First-principles data

Li3MnAl3O7 in R3m; HSE06; formation energy from the elements: -2.65 eV per atom
SrTiInSi2 in No. 36; r2SCAN; formation energy from the elements: -0.36 eV per atom
Sc3Se3S in No. 2; r2SCAN+rVV10; magnetization M: 0.00 μ_B/atom
LiCuMgCrO4 in P2/m; r2SCAN+U; theoretical density: 4.82 g/cm3; E_compound − E_competing phases: 53 meV atom⁻¹
Ti2CrZnAl4 in P4/mmm; PBEsol; theoretical density: 4.57 g/cm3; E_compound − E_competing phases: 60 meV atom⁻¹; DOS at the Fermi level: 0.44 per eV per atom
BaN2 in C2/c; r2SCAN; formation energy from the elements: -0.68 eV per atom [experiment: formation enthalpy -41 kcal/mol, or -0.593 eV/atom (298 K)]
ordered BeTe0.5Se0.5 in No. 129; r2SCAN+rVV10; theoretical density: 3.77 g/cm3; E_compound − E_competing phases: 192 meV atom⁻¹; cohesive energy E_c: 3.76 eV per atom
ordered Sn0.8Si0.2 in No. 147; r2SCAN; calculated band gap: 0.00 eV
LaCu2InO5 in No. 7; r2SCAN; theoretical density: 6.35 g/cm3; E_compound − E_competing phases: 68 meV atom⁻¹; cohesive energy E_c: 4.98 eV per atom
CoBr2 in No. 62, (010) face; r2SCAN+rVV10; γ_surf: 0.40 J m-2
Mn2WO5 in No. 2; r2SCAN+U; formation energy from the elements: -2.15 eV per atom
Ti4Fe7CuSn2Ge2 in No. 35; r2SCAN; largest atomic magnetic moment: 2.17 μ_B; magnetization: 0.08 T; spin polarization ratio at the Fermi energy (absolute value): 13 %; energy by which FM order is favored over the best competing order: -36.9 meV per magnetic atom